BaPt2P (barium platinum phosphide) in I41/amd, (001)-oriented surface, terminated by a half layer of Pt over BaP
functional: r²SCAN+rVV10
change in distance of the outermost Pt atoms from the slab midplane on relaxation: -2.80 Å

gamma-B, (001)-oriented surface, terminated by B over B and 3 B
functional: DFT-r2SCAN
change in distance of the outermost B atoms from the slab midplane on relaxation: -0.23 Å

CuMnFeS4 (copper manganese iron sulfide) in P4122, (100)-oriented surface, terminated by a half layer of S over a half layer of Mn, a half layer of S and Cu2MnFeS4
functional: DFT-r2SCAN
change in distance of the outermost S atoms from the slab midplane on relaxation: -0.06 Å

Th-In compound ThIn3 in Pm-3m, (111)-oriented surface, terminated by ThIn3 over ThIn3
functional: DFT-r2SCAN
change in distance of the outermost Th atoms from the slab midplane on relaxation: -0.18 Å
change in distance of the outermost In atoms from the slab midplane on relaxation: 0.13 Å